| crystal | symmetry | method | result |
|---|---|---|---|
| wurtz-stannite AgCd₂GaS₄ | - | r2SCAN | electron Fröhlich coupling constant 0.518; electron polaron stabilization energy 18 meV; conduction-band polaron mass 0.19 m0; hole–LO-phonon Fröhlich coupling αh 1.34; hole polaron binding energy 48 meV; polaron-renormalized hole effective mass 1.3 m0 |
| Rb2SiAs2 | Ibam | r2SCAN+rVV10 and r2SCAN | electron Fröhlich coupling constant 1.77; electron polaron stabilization energy 33 meV; conduction-band polaron mass 1.0 m0; hole–LO-phonon Fröhlich coupling αh 1.97; hole polaron binding energy 37 meV; polaron-renormalized hole effective mass 1.3 m0 |
| Sr₂(SO₃)(SO₄) | Cm | r2SCAN | electron Fröhlich coupling constant 5.95; hole–LO-phonon Fröhlich coupling αh 13.6; average longitudinal optical (LO) phonon energy 45 meV |
| genthelvite (Zn₄Be₃Si₃O₁₂S) | - | r2SCAN | electron Fröhlich coupling constant 1.62; electron polaron stabilization energy 121 meV; conduction-band polaron mass 0.60 m0; average longitudinal optical (LO) phonon energy 73 meV |
| La₃CuO₆ | P2/m | r2SCAN | electron Fröhlich coupling constant 4.02; electron polaron stabilization energy 226 meV; hole–LO-phonon Fröhlich coupling αh 3.71; hole polaron binding energy 209 meV; polaron-renormalized hole effective mass 6.3 m0; average longitudinal optical (LO) phonon energy 54 meV |
| Ba₃AlP₃ | Cmce | r2SCAN+rVV10 and r2SCAN | electron Fröhlich coupling constant 1.54; electron polaron stabilization energy 44 meV; conduction-band polaron mass 0.99 m0; hole–LO-phonon Fröhlich coupling αh 1.75; hole polaron binding energy 50 meV; polaron-renormalized hole effective mass 1.3 m0 |
| tetragonal double perovskite Sr₂GaSbO₆ | - | r2SCAN | electron Fröhlich coupling constant 1.57; electron polaron stabilization energy 103 meV; conduction-band polaron mass 0.40 m0; average longitudinal optical (LO) phonon energy 64 meV |
| Nd2O3 | Ia-3 | r2SCAN | electron Fröhlich coupling constant 1.95; electron polaron stabilization energy 131 meV; conduction-band polaron mass 0.80 m0; average longitudinal optical (LO) phonon energy 66 meV |